| Crystal | Space group | Case | Functional | Remark | Specific surface energy [J m⁻²] | measured |
|---|---|---|---|---|---|---|
| CdO | Fm-3m | (001) surface, 11.9 Å film | DFT-PBE | - | 0.5 | CdO (Fm-3m): mean surface energy 0.5 J/m² (rough surface enthalpy from heat of dissolution of powder, heat of solution calorimetry) |
| AlGa$_{2}$As$_{2}$Sb | Pmn2$_{1}$, no. 31 | (100) face, film 6.2 angstroms in thickness | DFT (LDA) | doubtful: it includes the strain energy of another functional's geometry | 0.8 | - |
| Li$_{3}$PS$_{4}$ | I$\bar{4}$2m, no. 121 | (100) face, film 8.4 angstroms in thickness | DFT-PBE | - | 0.5 | - |
| PbBaSSe | R3m, no. 160 | (11$\bar{2}$0) face, film 6.8 angstroms in thickness | DFT-PBE | - | 0.5 | - |
| L10 NiCu | P4/mmm | (110) surface, 3.5 Å film | SevenNet-0 (machine-learned potential) | - | 1.8 | - |
| Zn$_{2}$Mg$_{3}$O$_{5}$ | C2/m, no. 12 | (100) face, film 4.3 angstroms in thickness | DFT-PBE | doubtful: it includes the strain energy of another functional's geometry | 2.9 | - |
| KCaCO3F | P-6m2 | (11-20) surface, 12.9 Å film | SevenNet-0 (machine-learned potential) | - | 0.4 | - |
| ZrGeSi | F222, no. 22 | (110) face, film 8.9 angstroms in thickness | DFT (LDA) | - | 2.2 | - |